First-principles data

zinc-blende GaAs by DFT-PBEsol -> distance from As to Ga (the 4 nearest Ga) 2.46 Å, stretching force constant between As and Ga (the 4 nearest Ga) 5.9 eV/Å²